Computed values

formula	space group	case	functional	result
In5N3As2	C2	-	Hartree-Fock	calculated minimum direct energy gap 5.722 eV
GaIn7P2As6	Pmm2	+2% biaxial strain in (001), no Poisson relaxation	hybrid DFT (HSE06)	calculated minimum direct energy gap 0.387 eV
Zn2Cd2SSeTe2	Amm2	-0.8% biaxial strain in the (001) plane	DFT-PBEsol	calculated minimum direct energy gap 0.428 eV
YGaI2Cl2	P-1	-1% biaxial strain in the (001) plane	hybrid DFT (HSE06)	calculated minimum direct energy gap 2.459 eV; hole effective mass m_h* harmonically averaged over directions 0.744 m0
Rb2TeO2F4	I4/m	-	hybrid DFT (HSE06)	calculated minimum direct energy gap 5.383 eV; Hill-averaged shear modulus G_H 6.04 GPa; VRH-averaged elastic modulus E 15.58 GPa; elastic stiffness constant C11 18.19 GPa; elastic stiffness constant C12 8.57 GPa; elastic stiffness constant C13 8.48 GPa
Au2RbPSe4	I222	biaxially strained by +0.75% in the (001) plane	hybrid DFT (HSE06)	calculated minimum direct energy gap 2.306 eV; hole effective mass m_h* harmonically averaged over directions 0.685 m0; energy difference ΔE with respect to the unstrained lattice 0.413 meV/atom; mean in-plane stress σ_∥ (positive = tensile) 0.287 GPa
ZnHg2Cd2Se5	I-4m2	+2% uniaxial deformation along [001]	DFT (r2SCAN)	calculated minimum direct energy gap 0.237 eV
C2N2S3	Pnma	at 2 GPa	GW (G0W0 from PBEsol)	calculated minimum direct energy gap 4.565 eV
Zn3STe2	C222	-	mTASK	calculated minimum direct energy gap 1.676 eV
C7H10O5	P1	at 2 GPa	rVV10	calculated minimum direct energy gap 4.559 eV
PtHf2S6	C2/m	at 6 GPa	HSE06+D3(BJ)	calculated minimum direct energy gap 1.140 eV; hole effective mass m_h* harmonically averaged over directions 0.610 m0
KCO2H	Cmcm	+2% biaxial strain in the (100) plane	hybrid DFT (HSE06)	calculated minimum direct energy gap 6.150 eV; median optical excitation energy 14.59 eV; energy difference ΔE with respect to the unstrained lattice 0.753 meV/atom; mean in-plane stress σ_∥ (positive = tensile) 0.630 GPa